- intermetallic LaPt (space group No. 62): r²SCAN formation energy -1.27 eV per atom [experiment: LaPt (Cmcm): formation enthalpy -199 kJ/mol (298 K, high temperature calorimetry)]